Computed values

r2SCAN + T-matrix and Boltzmann transport gives Ce on Zn's site in wurtzite ZnO (space group P63mc) (charge +2, no free-carrier scattering, 1e20 defects/cm³) (remark: this method missed its lab check on dopants that give free carriers; the defect's scattering is probably a little low; the longest shear waves are probably too slow) a mode-averaged phonon-defect scattering rate at ν = 0.5 THz of 0.65 ns⁻¹ and a mode-averaged phonon-defect scattering rate at ν = 1 THz of 12 ns⁻¹.
PBEsol (partly with r2SCAN force constants) + T-matrix and Boltzmann transport predicts that Ca on Ga's site in ZnInGaO4 (space group R3m) (ordered model, charge -1, no free-carrier scattering, 1e20 defects/cm³) (remark: the same calculation in r2SCAN missed its lab check on dopants that give free carriers; the defect's scattering is probably a little low; the real, disordered material conducts heat much less well) has a mode-averaged phonon-defect scattering rate at ν = 1.5 THz of 0.98 ns⁻¹.
PBEsol (partly with r2SCAN force constants) + T-matrix and Boltzmann transport gives Ptᵢ in 4H-SiC (4H phase, neutral defects at a density of 1×10^20 cm^-3) (remark: the same calculation in r2SCAN missed its lab check; from a small supercell, whose images affect the defect strongly) a mode-averaged phonon-defect scattering rate at ν = 2 THz of 16 ns⁻¹, a mode-averaged phonon-defect scattering rate at ν = 3 THz of 750 ns⁻¹, a mode-averaged phonon-defect scattering rate at ν = 4 THz of 160 ns⁻¹, a mode-averaged phonon-defect scattering rate at ν = 6 THz of 160 ns⁻¹, a mode-averaged phonon-defect scattering rate at ν = 8 THz of 160 ns⁻¹ and a mode-averaged phonon-defect scattering rate at ν = 12 THz of 150 ns⁻¹.
PBEsol (partly with r2SCAN force constants) + T-matrix and Boltzmann transport gives interstitial Ti in zinc-blende GaAs (space group F-43m) (charge +1, 3 unpaired electrons, no free-carrier scattering, 1e20 defects/cm³) (remark: the same calculation in r2SCAN missed its lab check on dopants that give free carriers; the defect's scattering is probably a little low; leaves out scattering by the defect's spin or reorientation) a mode-averaged phonon-defect scattering rate at ν = 0.5 THz of 0.025 ns⁻¹, a mode-averaged phonon-defect scattering rate at ν = 1 THz of 0.54 ns⁻¹, a mode-averaged phonon-defect scattering rate at ν = 1.5 THz of 8.1 ns⁻¹, a mode-averaged phonon-defect scattering rate at ν = 2 THz of 62 ns⁻¹, a mode-averaged phonon-defect scattering rate at ν = 3 THz of 69 ns⁻¹ and a mode-averaged phonon-defect scattering rate at ν = 4 THz of 150 ns⁻¹.
r2SCAN + T-matrix and Boltzmann transport gives Sb on Se's site in zinc-blende ZnSe (space group F-43m) (charge -1, no free-carrier scattering, 1e20 defects/cm³) (remark: this method missed its lab check on dopants that give free carriers; the defect's scattering is probably a little low; the change in the bonds probably reaches beyond the atoms calculated) a mode-averaged phonon-defect scattering rate at ν = 0.5 THz of 0.019 ns⁻¹, a mode-averaged phonon-defect scattering rate at ν = 1 THz of 0.55 ns⁻¹, a mode-averaged phonon-defect scattering rate at ν = 1.5 THz of 10 ns⁻¹, a mode-averaged phonon-defect scattering rate at ν = 2 THz of 45 ns⁻¹ and a mode-averaged phonon-defect scattering rate at ν = 3 THz of 36 ns⁻¹.
r2SCAN + T-matrix and Boltzmann transport predicts that interstitial Ta in wurtzite GaN (space group P63mc) (charge +3, no free-carrier scattering, 1e20 defects/cm³) (remark: this method missed its lab check on dopants that give free carriers; the defect's scattering is probably a little low) has a mode-averaged phonon-defect scattering rate at ν = 1 THz of 4.5 ns⁻¹, a mode-averaged phonon-defect scattering rate at ν = 1.5 THz of 130 ns⁻¹, a mode-averaged phonon-defect scattering rate at ν = 2 THz of 18 ns⁻¹, a mode-averaged phonon-defect scattering rate at ν = 3 THz of 160 ns⁻¹, a mode-averaged phonon-defect scattering rate at ν = 4 THz of 170 ns⁻¹ and a mode-averaged phonon-defect scattering rate at ν = 6 THz of 150 ns⁻¹.